a free-standing (100) film of 5 cation layers cut from antipolar orthorhombic (Pbca) ZrO2, indexed on a 10.1 × 5.3 × 5.1 Å cell, bare / r2SCAN+rVV10 (remark: the same calculation in HSE06 missed its lab check; it may have no barrier to the lower form; only metastable; the k-mesh can miss a band edge) / ionization energy from the bulk VBM at the surface with the higher vacuum level: 7.76 eV / bulk-based ionization potential (IP) of the surface with lower E_vac: 7.69 eV
freestanding (010)-oriented Hf0.5Zr0.5O2 thin film 6 cation layers thick, cut from the ferroelectric orthorhombic Pca2_1 phase, polar axis c, Hf and Zr in alternate planes, with 1 × (O replaced by 2 F) on each face per 27 Å² cell / r2SCAN+rVV10 (remark: the same calculation in HSE06 missed its lab check; the k-mesh can miss a band edge) / ionisation potential from the bulk valence band maximum averaged over the two faces: 8.91 eV
free-standing TiO2(110) thin film (rutile, P42/mnm, 4 cation layers), 2×1 cell, with 2 × (O added as a peroxide) on each face per 38 Å² cell / r2SCAN+rVV10 (remark: the same calculation in HSE06 missed its lab check; the k-mesh can miss a band edge) / ionisation potential from the bulk valence band maximum averaged over the two faces: 7.74 eV
freestanding HfO2 membrane with (110) faces and 6 cation layers, derived from the tetragonal P42/nmc polymorph, indexed on a 3.6 × 3.6 × 5.2 Å cell, with 2 × (O replaced by NH) on each face per 26 Å² cell / one-shot HSE06 on r2SCAN+rVV10 orbitals and geometries (remark: not checked against measurements; it may have no barrier to the lower form; sensitive to the arrangement of H; only metastable; the k-mesh can miss a band edge) / ionisation energy (mean of both faces): 5.16 eV / EA (average of both surfaces): 1.43 eV / calculated electronic band gap (counting any surface states): 3.73 eV